Simulation summary

According to DFT (r2SCAN), V_O with added H near the a-ZrO2/a-SiO2 interface (z = 1.2 Å into amorphous ZrO2, with z = 0 at interface 1) (remark: one site in one model; shallow levels aren't counted; the passivant doesn't stay bonded at the defect; includes a wider rearrangement of the stack; its depth differs with its charge) has a stable charge with the Fermi level at the VBM of amorphous ZrO2 of 3 e and a stable charge with the Fermi level at the CBM of amorphous ZrO2 of 1 e.
According to TASK, interstitial O near the a-ZrO2/a-Al2O3 interface (depth of 5.3 Å in amorphous ZrO2 from interface 1, 3 Zr neighbor(s) in charge state +2, 3 Zr neighbor(s) in charge state -2) (remark: one site in one model; shallow levels aren't counted; the defect moves or rebonds away from this site; its depth differs with its charge) has a stable charge with the Fermi level at the VBM of amorphous ZrO2 of 2 e and a stable charge with the Fermi level at the CBM of amorphous ZrO2 of -2 e.